Simulation summary

formula, symmetry, system, theory, remark, result
hydroxylated monoclinic HfO2 (001) facet with 7.6 μ-OH groups per nm², -, "Cl atom (in Cl2Hf; bonded to Hf, and to Hf of the surface; accepting an H bond from O) of the adsorbed product of the step O-H* + O-HfCl3* → (O)2HfCl2* + HCl (earlier: HfCl4 binds at O-H and loses Cl as HCl), coverage 0.95 × 10¹⁴ cm⁻²", r²SCAN ΔSCF on r²SCAN+rVV10 geometries, "its lab check passed, but had no case like this; the product may have lower forms", "Cl 2p3/2 binding energy (referenced to the vacuum level of the adsorbate-free surface, calibrated to one measured line) 204.08 eV"
an O vacancy near the interface of amorphous ZrO2 on amorphous SiO2, -, "0.6 Å into the amorphous ZrO2 from interface 2, at a site bonded to 1 Si + 2 Zr, Fermi level at the VBM of amorphous ZrO2, against O2 molecules", DFT (r2SCAN), one site in one model; a nearby site is lower; a lower state of another sort isn't counted; not checked against measurements, formation energy for a defect charge of +1 4.47 eV
zinc-blende GaAs, F-43m, "As on Ga's site next to C on As's site, charge +1, atom: As with 1 C at 2.01 Å and 3 As at 2.53 Å, part of the defect", r²SCAN ΔSCF, "such values missed their lab check; one k-point can split like atoms by about 0.3 eV; less sure, as charge may have moved towards the hole", As 3d core-level shift (CLS) referenced to the ideal bulk crystal 2.23 eV; final-state contribution to the As 3d core-level shift relative to the perfect crystal -0.22 eV
the reaction Rh(acac)(CO)2* → Rh(acac)(CO)* + CO* on Rh(111) precovered with 15.9 Zn per nm², -, "1.57 nm² cell, acac: acetylacetonate", RPBE//rev-vdW-DF2, "the reactant is unbound in this method, so this means little", forward activation barrier from the adsorbed reactant 0.93 eV
gas-phase reaction Sn(CH3)3(NH2) + NH3 → Sn(CH3)2(NH2)2 + CH4, -, -, r²SCAN-D4//ωB97X-D3(BJ), -, enthalpy change from reactants to products at 298 K -28.1 kJ/mol
a-InGaZnO4 cooled at a rate of 270 × 10¹² K/s, -, "O atom (neighbours Ga at 1.89 Å (which has 4 O), In at 2.08 Å (3 O), In at 2.17 Å (5 O); 3.21 Å from the defect) at an O vacancy holding one H (charge 0; as H on metal; the missing O was bonded to 2 In, 1 Ga and 1 Zn; nearest metals Ga at 1.8 Å, Zn at 2.0 Å, In at 2.3 Å, In at 3.6 Å and In at 3.7 Å)", HSE06 on r²SCAN geometries, a learned potential made the glass; this form is never the stable one in HSE06, local s spin magnetization inside the PAW sphere 0.008 electrons; l = 1 projected spin population in the atom's PAW augmentation sphere 0.063 electrons
nickel monosilicide, "Pnma, no. 62", "P at an interstitial site, another low-energy site, P kicks out an Si and takes its site, P next to 5 Ni and 2 Si, one Si moved onto an Ni site, host Ni displaced off lattice sites, 0.29 Å from the nearest ideal Si site", DFT (r2SCAN), -, shortest phosphorus-nickel distance 2.24 angstrom; shortest phosphorus-silicon distance 2.30 angstrom
S substituted on the Al site at the Al3Sc (L1₂) Σ3 (112)[1-10] symmetric tilt boundary, -, 0.61 at/nm² of solute, DFT (r2SCAN), not checked against measurements, "most-stable-site segregation energy, bulk Al3Sc same-site reference, negative when bound -1.53 eV"